Computed values

## TiRu2Ge, (110) film, about 8 Å thick, with Sn for the outermost Ge
r2SCAN meta-GGA results
computed band-gap energy: 0.00 eV

## SnAs, slab cut parallel to the (100) plane, thickness of about 8 Å, with substitution of the outermost Sn by Ga
HSE06 hybrid DFT results
computed band-gap energy: 0.00 eV